Task: estimate the PBEsol (partly with r²SCAN force constants) + T-matrix and Boltzmann transport result for Cd on Zn's site in ZnTe [F-43m] (neutral, 1e20 defects/cm³) (remark: the same calculation in r2SCAN missed its lab check; a lower structure may have been missed; this charge state may not be the stable one).
Answer: lattice thermal conductivity at room temperature with a boundary scattering length of 20 nm 2.58 W/(m·K), lattice thermal conductivity at room temperature with a boundary scattering length of 100 nm 5.22 W/(m·K) and lattice thermal conductivity at room temperature with a boundary scattering length of 1000 nm 10.5 W/(m·K)

Task: estimate the HSE result for a W atom occupying a Zr lattice site in ordered Hf0.5Zr0.5O2 [Cmmm].
Answer: nearest-neighbor W-O distance (charge state -1) 2.12 Å and W displacement from the ideal lattice site, charge state -1 0.00 Å